diamond cubic Si, nearest-neighbor Al_Si–Fe_i pair, net spin moment: 4 μB for charge +1, 3 μB for charge 0 by HSE06 (remark: such values missed their lab check) => Franck–Condon energy E_FC in final charge state +1, from the ground-state geometry of initial charge state 0 0.10 eV, Huang-Rhys parameter for charge state +1, from the relaxed geometry of charge state 0 5.4, accepting-mode phonon energy ħΩ for charge state +1, along the +1/0 configuration coordinate 19 meV, Franck–Condon energy E_FC in final charge state 0, from the ground-state geometry of initial charge state +1 0.11 eV, Huang-Rhys parameter for charge state 0, from the relaxed geometry of charge state +1 5.7, accepting-mode phonon energy ħΩ for charge state 0, along the +1/0 configuration coordinate 19 meV
β-Si3N4 (P63/m), vacancy of Si next to interstitial H, net spin 0 μB at charge +1 and 1 μB at charge 0, in a metastable form at charge 0 by DD-r2SCAN (remark: the same atoms are lower as another defect; such values missed their lab check) => Franck–Condon energy E_FC in final charge state +1, from the ground-state geometry of initial charge state 0 1.52 eV, Huang-Rhys parameter for charge state +1, from the relaxed geometry of charge state 0 23, accepting-mode phonon energy ħΩ for charge state +1, along the +1/0 configuration coordinate 62 meV, Franck–Condon energy E_FC in final charge state 0, from the ground-state geometry of initial charge state +1 1.38 eV, Huang-Rhys parameter for charge state 0, from the relaxed geometry of charge state +1 19, accepting-mode phonon energy ħΩ for charge state 0, along the +1/0 configuration coordinate 67 meV
cubic Y2O3 (Ia-3), vacancy of Y, on the Y site with 6 O neighbours at a mean 2.28 Å, net spin 0 μB at charge -1 and 1 μB at charge -2, in a metastable form at charge -2 by HISS (remark: one charge is never the lowest (negative U); a lower electronic state was found; such values missed their lab check) => Franck–Condon energy E_FC in final charge state -1, from the ground-state geometry of initial charge state -2 3.38 eV
alpha-Al2O3 (R-3c), C on O's site next to interstitial H, net spin 0 μB at charge +1 and 1 μB at charge 0 by HSE06 (remark: a lower electronic state was found; such values missed their lab check) => Franck–Condon energy E_FC in final charge state +1, from the ground-state geometry of initial charge state 0 1.89 eV, Franck–Condon energy E_FC in final charge state 0, from the ground-state geometry of initial charge state +1 4.82 eV
rutile TiO2 (P42/mnm), Cr on Ti's site, net spin 0 μB at charge +2 and 1 μB at charge +1 by DD-r2SCAN (remark: a lower electronic state was found; depends on the cell's size; such values missed their lab check) => Franck–Condon energy E_FC in final charge state +2, from the ground-state geometry of initial charge state +1 1.15 eV, Huang-Rhys parameter for charge state +2, from the relaxed geometry of charge state +1 29, accepting-mode phonon energy ħΩ for charge state +2, along the +2/+1 configuration coordinate 34 meV, Franck–Condon energy E_FC in final charge state +1, from the ground-state geometry of initial charge state +2 1.08 eV, Huang-Rhys parameter for charge state +1, from the relaxed geometry of charge state +2 40, accepting-mode phonon energy ħΩ for charge state +1, along the +2/+1 configuration coordinate 22 meV
wurtzite GaN (P63mc), Mn on Ga's site next to interstitial H, net spin 3 μB at charge +2 and 4 μB at charge +1 by DD-r2SCAN (remark: the pair isn't bound at some charges; such values missed their lab check) => Franck–Condon energy E_FC in final charge state +2, from the ground-state geometry of initial charge state +1 0.58 eV, Huang-Rhys parameter for charge state +2, from the relaxed geometry of charge state +1 14, accepting-mode phonon energy ħΩ for charge state +2, along the +2/+1 configuration coordinate 36 meV, Franck–Condon energy E_FC in final charge state +1, from the ground-state geometry of initial charge state +2 0.74 eV, Huang-Rhys parameter for charge state +1, from the relaxed geometry of charge state +2 17, accepting-mode phonon energy ħΩ for charge state +1, along the +2/+1 configuration coordinate 39 meV
A-La2O3, point defect Hf_La, total magnetization (μB): 1 for q = 0, 0 for q = -1, metastable minimum for q = 0 by DD-r2SCAN (remark: one charge is never the lowest (negative U); such values missed their lab check) => Franck–Condon energy E_FC in final charge state 0, from the ground-state geometry of initial charge state -1 0.85 eV, Huang-Rhys parameter for charge state 0, from the relaxed geometry of charge state -1 25, accepting-mode phonon energy ħΩ for charge state 0, along the 0/-1 configuration coordinate 26 meV, Franck–Condon energy E_FC in final charge state -1, from the ground-state geometry of initial charge state 0 0.70 eV, Huang-Rhys parameter for charge state -1, from the relaxed geometry of charge state 0 20, accepting-mode phonon energy ħΩ for charge state -1, along the 0/-1 configuration coordinate 25 meV
bixbyite In2O3, nearest-neighbor Sn_In–V_O pair, 6-fold O-coordinated In site, mean distance 2.19 Å, total magnetic moment 0 μB for q = +3 and 1 μB for q = +2 by HISS (remark: one charge is never the lowest (negative U); the pair isn't bound at some charges; such values missed their lab check) => Franck–Condon energy E_FC in final charge state +3, from the ground-state geometry of initial charge state +2 0.82 eV, Huang-Rhys parameter for charge state +3, from the relaxed geometry of charge state +2 25, accepting-mode phonon energy ħΩ for charge state +3, along the +3/+2 configuration coordinate 27 meV, accepting-mode phonon energy ħΩ for charge state +2, along the +3/+2 configuration coordinate 23 meV
alpha-quartz SiO2 (P3221), vacancy of Si next to interstitial H, net spin 0 μB at charge -1 and 1 μB at charge -2 by HISS (remark: a lower electronic state was found; one charge is never the lowest (negative U); from an extrapolated curve; such values missed their lab check) => Franck–Condon energy E_FC in final charge state -2, from the ground-state geometry of initial charge state -1 5.43 eV
zinc-blende Si0.5Ge0.5 (F-43m, cubic), point defect Ir_Si, ordered compound, not a random alloy, M_tot(q = 0) = 1 μB, M_tot(q = -1) = 0 μB by HSE06 (remark: the same atoms are lower as another defect; the spin is unsure; such values missed their lab check) => Franck–Condon energy E_FC in final charge state 0, from the ground-state geometry of initial charge state -1 0.20 eV, Huang-Rhys parameter for charge state 0, from the relaxed geometry of charge state -1 15, accepting-mode phonon energy ħΩ for charge state 0, along the 0/-1 configuration coordinate 13 meV, Franck–Condon energy E_FC in final charge state -1, from the ground-state geometry of initial charge state 0 0.18 eV, Huang-Rhys parameter for charge state -1, from the relaxed geometry of charge state 0 15, accepting-mode phonon energy ħΩ for charge state -1, along the 0/-1 configuration coordinate 12 meV
zinc-blende GaSb (F-43m), O on Sb's site, net spin 1 μB at charge 0 and 0 μB at charge -1, in a metastable form at charge -1 by DD-r2SCAN (remark: one charge is never the lowest (negative U); such values missed their lab check) => Franck–Condon energy E_FC in final charge state 0, from the ground-state geometry of initial charge state -1 0.30 eV, Huang-Rhys parameter for charge state 0, from the relaxed geometry of charge state -1 29, accepting-mode phonon energy ħΩ for charge state 0, along the 0/-1 configuration coordinate 10 meV, Franck–Condon energy E_FC in final charge state -1, from the ground-state geometry of initial charge state 0 0.21 eV, Huang-Rhys parameter for charge state -1, from the relaxed geometry of charge state 0 20, accepting-mode phonon energy ħΩ for charge state -1, along the 0/-1 configuration coordinate 11 meV
baddeleyite (ZrO2), vanadium replacing Zr, net spin moment: 0 μB for charge +1, 1 μB for charge 0 by HSE06 (remark: such values missed their lab check) => Franck–Condon energy E_FC in final charge state +1, from the ground-state geometry of initial charge state 0 1.06 eV, Huang-Rhys parameter for charge state +1, from the relaxed geometry of charge state 0 23, accepting-mode phonon energy ħΩ for charge state +1, along the +1/0 configuration coordinate 40 meV, Franck–Condon energy E_FC in final charge state 0, from the ground-state geometry of initial charge state +1 1.26 eV, Huang-Rhys parameter for charge state 0, from the relaxed geometry of charge state +1 33, accepting-mode phonon energy ħΩ for charge state 0, along the +1/0 configuration coordinate 33 meV
periclase (MgO), point defect Na_Mg, net spin moment: 1 μB for charge 0, 0 μB for charge -1 by HSE06 (remark: from an extrapolated curve; such values missed their lab check) => Franck–Condon energy E_FC in final charge state 0, from the ground-state geometry of initial charge state -1 0.88 eV, Huang-Rhys parameter for charge state 0, from the relaxed geometry of charge state -1 15
monoclinic HfO2 (P21/c), Ca on Hf's site next to a vacancy of O, on the O site with 3 Hf neighbours at a mean 2.08 Å, net spin 0 μB at charge +2 and 1 μB at charge +1, in a metastable form at charge +1 by r2SCAN (remark: one charge is never the lowest (negative U); from an extrapolated curve; such values missed their lab check) => Franck–Condon energy E_FC in final charge state +2, from the ground-state geometry of initial charge state +1 3.60 eV
wurtzite AlN, nearest-neighbor Ge_Al–V_N pair, net spin moment: 0 μB for charge -2, 1 μB for charge -3 by DD-r2SCAN (remark: such values missed their lab check) => Franck–Condon energy E_FC in final charge state -2, from the ground-state geometry of initial charge state -3 0.83 eV, Huang-Rhys parameter for charge state -2, from the relaxed geometry of charge state -3 23, accepting-mode phonon energy ħΩ for charge state -2, along the -2/-3 configuration coordinate 30 meV, Franck–Condon energy E_FC in final charge state -3, from the ground-state geometry of initial charge state -2 1.06 eV, Huang-Rhys parameter for charge state -3, from the relaxed geometry of charge state -2 29, accepting-mode phonon energy ħΩ for charge state -3, along the -2/-3 configuration coordinate 32 meV
zinc-blende SiC, point defect Cl_C, net spin moment: 0 μB for charge +3, 1 μB for charge +2 by DD-r2SCAN (remark: such values missed their lab check) => Franck–Condon energy E_FC in final charge state +3, from the ground-state geometry of initial charge state +2 0.14 eV, Huang-Rhys parameter for charge state +3, from the relaxed geometry of charge state +2 1.5, accepting-mode phonon energy ħΩ for charge state +3, along the +3/+2 configuration coordinate 72 meV, Franck–Condon energy E_FC in final charge state +2, from the ground-state geometry of initial charge state +3 0.14 eV, Huang-Rhys parameter for charge state +2, from the relaxed geometry of charge state +3 1.5, accepting-mode phonon energy ħΩ for charge state +2, along the +3/+2 configuration coordinate 69 meV
HfSiO4 (I41/amd), Si on Hf's site, net spin 0 μB at charge 0 and 1 μB at charge -1 by r2SCAN (remark: from an extrapolated curve; such values missed their lab check) => Franck–Condon energy E_FC in final charge state -1, from the ground-state geometry of initial charge state 0 2.13 eV, Huang-Rhys parameter for charge state -1, from the relaxed geometry of charge state 0 83
ordered Hf0.5Zr0.5O2 (Pc, monoclinic), point defect Sb_Hf, total magnetization (μB): 1 for q = -2, 0 for q = -3, metastable minimum for q = -3 by DD-r2SCAN (remark: one charge is never the lowest (negative U); the same atoms are lower as another defect; from an extrapolated curve; such values missed their lab check) => Franck–Condon energy E_FC in final charge state -3, from the ground-state geometry of initial charge state -2 1.50 eV, Huang-Rhys parameter for charge state -3, from the relaxed geometry of charge state -2 60
zinc-blende CdTe (F-43m), Cr on Cd's site, net spin 4 μB at charge 0 and 5 μB at charge -1 by DD-r2SCAN (remark: such values missed their lab check) => Franck–Condon energy E_FC in final charge state 0, from the ground-state geometry of initial charge state -1 0.16 eV, Huang-Rhys parameter for charge state 0, from the relaxed geometry of charge state -1 19, accepting-mode phonon energy ħΩ for charge state 0, along the 0/-1 configuration coordinate 7 meV, Franck–Condon energy E_FC in final charge state -1, from the ground-state geometry of initial charge state 0 0.18 eV, Huang-Rhys parameter for charge state -1, from the relaxed geometry of charge state 0 21, accepting-mode phonon energy ħΩ for charge state -1, along the 0/-1 configuration coordinate 7 meV
alpha-quartz GeO2, point defect V_Ge, net spin moment: 1 μB for charge -3, 0 μB for charge -4 by HSE06 (remark: one charge is never the lowest (negative U); an unsure charge correction; such values missed their lab check) => Franck–Condon energy E_FC in final charge state -4, from the ground-state geometry of initial charge state -3 1.48 eV
InGaZnO4 (P2/m, monoclinic), nearest-neighbor Zn_Ga–V_Ga pair, ordered cations, spin moment of 1 μB in the -1 charge state and 0 μB in the -2 charge state by HSE06 (remark: one charge is never the lowest (negative U); the spin is unsure; the pair isn't bound at some charges; such values missed their lab check) => Franck–Condon energy E_FC in final charge state -1, from the ground-state geometry of initial charge state -2 1.52 eV, Franck–Condon energy E_FC in final charge state -2, from the ground-state geometry of initial charge state -1 1.61 eV
cubic GaAs, nearest-neighbor S_As–V_As pair, net spin moment: 0 μB for charge +2, 1 μB for charge +1 by HISS (remark: one charge is never the lowest (negative U); the pair isn't bound at some charges; such values missed their lab check) => Franck–Condon energy E_FC in final charge state +2, from the ground-state geometry of initial charge state +1 0.58 eV, Franck–Condon energy E_FC in final charge state +1, from the ground-state geometry of initial charge state +2 0.60 eV
diamond-cubic Ge (Fd-3m, cubic), nearest-neighbor Al_Ge–N_Ge pair, net spin moment: 0 μB for charge 0, 1 μB for charge -1 by r2SCAN (remark: one charge is never the lowest (negative U); such values missed their lab check) => Franck–Condon energy E_FC in final charge state 0, from the ground-state geometry of initial charge state -1 0.42 eV, Huang-Rhys parameter for charge state 0, from the relaxed geometry of charge state -1 19, accepting-mode phonon energy ħΩ for charge state 0, along the 0/-1 configuration coordinate 22 meV, accepting-mode phonon energy ħΩ for charge state -1, along the 0/-1 configuration coordinate 11 meV
zinc-blende InP (F-43m, cubic), point defect Na_In, net spin moment: 1 μB for charge -1, 0 μB for charge -2 by DD-r2SCAN (remark: from an extrapolated curve; such values missed their lab check) => Franck–Condon energy E_FC in final charge state -1, from the ground-state geometry of initial charge state -2 0.24 eV, Huang-Rhys parameter for charge state -1, from the relaxed geometry of charge state -2 18